We ran HSE06, on the structure from r²SCAN+U, of the electrons alone, at long wavelengths on Ni$_{9}$MgO$_{10}$ (P$\bar{1}$) and found that its RI is 2.201 and its birefringence magnitude is 0.006.